- Cd2Zn2Se3Te (space group C2): DFT-r2SCAN mean electron mass 0.10 electron masses